Compound; Symmetry; Case; Theory; Remark; Result
amorphous SiO2 surface bearing 4.1 OH groups per nm²; -; "reaction O-[C8H11O2Si]* + MoCl5 → O-MoCl4* + [C8H11O2Si]Cl at a full inhibitor layer of trimethoxy(phenyl)silane (bound by SiPh(OMe)3 + H* → SiC8H11O2* + CH4O; 2.1 per nm²), less one molecule per cell,, at a gas pressure of 10 Pa, in a 1.45 nm² simulation cell"; transition-state theory on HSE06-D3(BJ)//r²SCAN+rVV10; "not checked against measurements; one patch of a glass that a learned potential made; the reference layer relaxed to a lower form; the slab has a lower form; with estimated vibrations"; "log₁₀ of the net reaction rate per surface site (s⁻¹) at 250 °C, side reactions ignored -13.7; log₁₀ of the net reaction rate per surface site (s⁻¹) at 400 °C, side reactions ignored -10.8; log₁₀ of the net reaction rate per surface site (s⁻¹) at 550 °C, side reactions ignored -8.9"
alpha-quartz GeO2; -; hafnium substitutional on germanium (Hf_Ge), ground-state structure at each charge state q; HSE; "the supercell may bias an open shell's anisotropy; not checked against measurements"; "E_f(strained) − E_f(unstrained) for q = +1 at EF = E_VBM, hydrostatic ΔV/V0 = -1.5% 53 meV; E_f(strained) − E_f(unstrained) for q = +1 at EF = E_VBM, hydrostatic ΔV/V0 = +1.5% -54 meV; formation enthalpy change of the defect in charge state +1 with -2% equibiaxial strain in the (001) plane, Fermi energy at the valence-band edge 103 meV; formation enthalpy change of the defect in charge state +1 with +2% equibiaxial strain in the (001) plane, Fermi energy at the valence-band edge -97 meV; ΔE_form (-1% strain, uniaxial stress ∥ [100], q = +1, EF at VBM, most stable orientation) -18 meV; ΔE_form (+1% strain, uniaxial stress ∥ [100], q = +1, EF at VBM, most stable orientation) -37 meV"
substitutional nitrogen impurity (N_O) in amorphous In-Ga-Zn-O of composition In:Ga:Zn = 2:1:1; -; site: O, original neighbors: Ga 1.86 Å, Ga 1.88 Å, Zn 2.10 Å, In 2.14 Å; r²SCAN; "a learned potential made the glass; not checked against measurements, and a related check on crystals missed; one site in one model"; (1+/1-) defect level above the top of the valence band 0.41 eV
amorphous InGaZnO4; -; "Zn atom (with a share of the trapped electrons; neighbours O at 1.96, 1.98 and 2.18 Å; nearest metal In at 2.78 Å; 4.15 Å from the defect) at interstitial H (charge -1; as a hydroxyl; nearest metals Zn at 2.4 Å, Ga at 2.5 Å, Ga at 2.7 Å, Zn at 2.9 Å and Zn at 2.9 Å)"; r²SCAN ΔSCF; "not checked against measurements; a learned potential made the glass; it may ionize in a larger cell; metals trap two of the electrons, and in HSE06 such forms are almost never as stable as charge +1; without the cell's charged background, about 0.2 eV higher per unit of positive charge"; ΔEB(Zn 2p) with respect to the pristine-film Zn average -0.45 eV
aqueous conversion of [Ni(C10H12N2O8)(H2O)]²⁻ (octahedral, triplet, ligand bound by 2 amine N and 3 carboxyl O) to [Ni(C10H12N2O8)]²⁻ (octahedral, triplet, ligand bound by 2 amine N and 4 carboxyl O); -; "balanced by liquid water; ligand, in any protonation state: ethylenediaminetetraacetate"; LC-ωPBE-D3(BJ)/SMD//B3LYP-D4 with no outer waters; "not checked against measurements; a species may have a lower form"; standard Gibbs free energy change at 25 °C -20.0 kJ/mol
mono-F-terminated Si(100)-(2×1) (one F bonded to each dimer atom); -; "etch step (*Ge)2(*SiF)SiF + HF(g) → (*Ge)2SiF2 + *SiHF (HF breaking the Si-Si dimer bond; Ge in place of two of the site's Si neighbours), 1.18 nm² supercell"; r²SCAN+rVV10; -; "bond distance of the new Si–F bond in the final state 1.59 Å; bond distance of the new Si–H bond in the final state 1.48 Å"
amorphous In-Ga-Zn oxide (In:Ga:Zn = 10:1:1); -; "In atom (bonded to 5 O; to 6 O without the defect; 2.26 Å from the defect) at an O vacancy (charge +2; the missing O was bonded to 3 In; nearest metals In at 2.3 Å, In at 2.5 Å, In at 3.0 Å, In at 3.2 Å and In at 3.5 Å)"; HSE06 on r²SCAN geometries; "such values missed their lab check, which had only other elements; a learned potential made the glass"; C_Q (e²qQ/h) of ¹¹⁵In -238 MHz
Nb_Hf substitutional defect in an Ru(0001)/amorphous HfO2/Ru(0001) metal-insulator-metal stack; -; site coordinated to 5 O and 3 Ru, 2.5 Å from the electrode's surface plane at interface 1, 10.5×10¹³ cm⁻²; LAK; one site in one model; "number of electrons transferred from the defect to the electrode (Bader) 0.00; Bader charge of the Nb atom 2.33 e"
CoAl; Pm-3m; free-standing (110) nanofilm (thickness 0.4 nm), 2-atomic-layer film with current flowing along [1-10] at 300 K; r²SCAN on rescaled PBEsol geometries; "not checked against measurements; functionals differ widely on its moments"; "Sharvin conductance per unit width with EF shifted by -0.2 eV 5.26 G₀/nm; Sharvin conductance per unit width with EF shifted by -0.1 eV 5.17 G₀/nm; Sharvin conductance per unit width with EF shifted by +0.1 eV 5.53 G₀/nm; Sharvin conductance per unit width with EF shifted by +0.2 eV 5.86 G₀/nm"
corundum-type Ga2O3; -; tungsten substitutional on gallium (W_Ga); DD-RSH-CAM; -; "highest stable defect charge state 3 e; lowest stable net charge 0.00 e"
gas-phase ion-pair formation e⁻ + pyridazine → C4H3N2⁺ (SMILES [c]1ccnnc1) + H⁻ + e⁻; -; -; B2GP-PLYP-D3(BJ)//ωB97X-D3(BJ); not checked against measurements; thermochemical onset at 0 K 12.65 eV
SiOₓ (amorphous, x = 1.5, cell formula Si44O66); -; one H2 molecule; r²SCAN+rVV10; "not checked against measurements; the glass is a bond-switching model"; "E_sol (most stable site, vs. free gas, < 0 if bound, median of 5 cells) -0.14 eV; median solution energy over 5 cells with zero-point correction (most favourable site in each, relative to the free gas, negative if bound) -0.09 eV"
the aqueous conversion of [In(C2H6O7P2)(OH)(H2O)3] (octahedral, singlet, ligand bound by 2 phosphoryl O, protonated at alcohol O and phosphoryl O ×2) to [In(C2H6O7P2)(OH)(H2O)4] (octahedral, singlet, ligand bound by 1 phosphoryl O, protonated at alcohol O and phosphoryl O ×2); -; "balanced by liquid water; ligand, in any protonation state: 1-hydroxyethane-1,1-diphosphonate"; LC-ωPBE-D3(BJ)/SMD//B3LYP-D4 with no outer waters; not checked against measurements; standard Gibbs free energy change at 25 °C 23.7 kJ/mol
N DB with three Ga back bonds near the SiO2/GaN interfaces on the polar faces; -; 0.8 Å into the GaN from interface 2, the N face, (000-1), of GaN against SiO2, total charge 0, reaction: N• + H2 → N-H + H; HISS; "one path at one site in one model; not checked against measurements"; "energy at the top of the minimum-energy path relative to the unreacted neutral dangling bond and isolated H2 0.71 eV; energy change from the isolated neutral dangling bond and gaseous H2 to the final state -0.14 eV; energy of the separated products relative to the separated reactants -0.42 eV"
gas-phase reaction e + BBr3 → BBr2 + Br⁺ + 2e; -; -; PBE0-D3(BJ)//ωB97X-D3(BJ); not checked against measurements; thermochemical onset at 0 K 15.94 eV
elementary step NH2* + O* → NH* + OH* on β-Mo2N(001) with mixed Mo/N termination; -; -; harmonic transition-state theory on r²SCAN+rVV10//rev-vdW-DF2; the same calculation in rev-vdW-DF2 missed its lab check on barriers; "lg(kf/s⁻¹) at 200 °C, site-normalised, unit coverages 2.9; lg(kf/s⁻¹) at 300 °C, site-normalised, unit coverages 4.6; lg(kf/s⁻¹) at 400 °C, site-normalised, unit coverages 5.9; log10 of the backward rate constant in site⁻¹ s⁻¹ at 300 °C and unit coverages 5.6"